Simulation summary

theta-aluminum(III) oxide, Mg(Al)–F(O) center, charge +1, spin 1/2, on the O site with 3 Al at a mean 1.83 Å and the Al site with 6 O at a mean 1.93 Å, about C1 symmetry, nucleus: O with 2 Al at 1.83 to 1.98 Å and 1 Mg at 2.10 Å, with the most spin by HSE (remark: HSE06, which gave the structure, may spread the hole too far) → isotropic ¹⁷O hyperfine coupling a -50.9 MHz, axial ¹⁷O hyperfine coupling b (A∥ = a + 2b) -121 MHz, quadrupole coupling eQVzz/h of ¹⁷O -13.7 MHz, field-gradient asymmetry η 0.30, net spin on the atom (in its Voronoi cell) 0.801 electrons, net s spin on the atom (in its PAW sphere) 0.012 electrons